Calculated properties

monoclinic gallium sesquioxide, Fe<sub>Ga</sub> defect, oct. Ga site, charge state 0, 2S = 5 by HSE => distance from Fe to O (the 5th to 6th nearest O) 2.12 Å, stretching force constant between Fe and O (the 5th to 6th nearest O) 1.0 eV/Å²